Task: estimate the DFT-PBEsol result for a Va$_{\mathrm{Ge}}^{×}$ center (site 1 of 2) in ordered Ge$_{1.5}$Si$_{1.5}$N$_{4}$ (space group C2, No. 5) (28 atoms/cell).
Answer: mean outward NN displacement Δr around the defect 0.056 Å and largest displacement of a host atom 0.147 Å

Task: estimate the DFT-PBE result for a Va$_{\mathrm{Si}}^{×}$ center (site 2 of 7) in Ta$_{2}$W$_{2}$GeSi$_{7}$ (space group Imm2, No. 44) (24 atoms/cell).
Answer: mean outward NN displacement Δr around the defect 0.000 Å and largest displacement of a host atom 0.107 Å

Q: What does DFT-PBEsol give for a Va$_{\mathrm{Ag}}^{×}$ center in chalcopyrite AgAlSe$_{2}$ (32 atoms/cell)?
A: The mean outward NN displacement Δr around the defect is -0.192 Å and the largest displacement of a host atom is 0.211 Å.

Q: What does DFT-PBEsol give for a Va$_{\mathrm{P}}^{×}$ center (next to 1 Al, 2 Ga and 1 In) in In$_{2}$Ga$_{2}$AlP$_{5}$ (space group Cm, No. 8) (30 atoms/cell)?
A: The mean outward NN displacement Δr around the defect is -0.163 Å and the largest displacement of a host atom is 0.830 Å.